Compound	Symmetry	System	observed	Functional	Remark	Result
monoclinic HfZrO4	No. 4	N_{i} center, chemically ordered alloy	-	r2SCAN	-	nitrogen Bader net charge at a total defect charge of +3 0.34 e; nitrogen Bader net charge at a total defect charge of +1 -0.23 e; nitrogen Bader net charge at a total defect charge of 0 -0.51 e; nitrogen Bader net charge at a total defect charge of -1 -0.91 e; nitrogen Bader net charge at a total defect charge of -3 -1.65 e
orthorhombic NiSi (111)	No. 62	outer planes as cut: Si/Si/Ni/Si at depths of 0.0/0.1/0.2/0.4 Å, axes: 5.2 × 3.4 × 5.6 Å	NiSi (Pnma): work function = 4.84 eV (approximate value)	RPBE//rev-vdW-DF2	not checked against measurements	E_vac − EF 4.71 eV